Simulation summary

Within r²SCAN, BaAu2Sn2 intermetallic in P4/nmm is found to have a DOS at the Fermi level (SOC included) of 0.44 per eV per atom.
the potassium lutetium copper antimonide KLuCu2Sb2 in P-3m1 was studied in r2SCAN+rVV10, where its DOS at the Fermi level (SOC included) equals 0.18 per eV per atom.
Within r²SCAN, the cerium niobium tungsten nitride Ce2NbWN6 in P2_1/c is found to have a DOS at the Fermi level (SOC included) of 0.50 per eV per atom.
Y2TiPt4Al3 intermetallic in P-4m2 was studied in r²SCAN, where its DOS at the Fermi level (SOC included) equals 0.69 per eV per atom and its cohesive energy with SOC equals 5.56 eV per atom.